Compound & Space group & Case & Theory & Remark & Hf-rich equilibrium activation enthalpy of diffusion via V_Hf, with its most stable site as the zero of energy [eV] & Equilibrium activation energy for diffusion by the Hf vacancy mechanism, relative to its most stable site (B-rich limit) [eV] \\
\hline
HfB2 & P6/mmm & solute Ag atoms, chemical potentials bounded by the elemental phases or spontaneous vacancy formation, competing compounds not considered & DFT (r2SCAN) & this method missed its lab check; may not be converged with the cell's size; this route is in doubt & 11.41 & 6.55 \\